First-principles data

W3MoSe8 in Pm; PBE+D3(BJ) (remark: doubtful); angle β between the conventional lattice vectors a and c: 90.12 deg